TiN(001)/a-HfO2/TiN(001) stack, N atom (bonded to 6 Ti at 1.97 to 2.46 Å; 2.1 Å from the defect's centre; 4.0 Å into the electrode from the electrode's outer plane) at interstitial O (3.2 Å into the electrode from the electrode's outer plane) in a stack by r²SCAN ΔSCF (remark: atoms' shifts narrowly missed their lab check; one small model of the interface; the stack has a lower, rebuilt form) -> defect-induced shift in the N 1s binding energy of the same atom -0.78 eV
amorphous InGaZnO4 with 6.9 OH per nm², N atom (bonded to 2 C and Zr; accepting an H bond from O) of intact adsorbed ZrCp(NMe2)3, coverage 0.86 per nm² by HSE06 ΔSCF on r²SCAN+rVV10 geometries (remark: not checked against measurements; one small patch, and a learned potential made the glass; the surface is metastable, as it has a lower form; at best metastable, as a reacted form is lower) -> N 1s core-level shift (CLS) referenced to N with 2 C and one Zr as bonded neighbors in an isolated ZrCp(NMe2)3 molecule 0.04 eV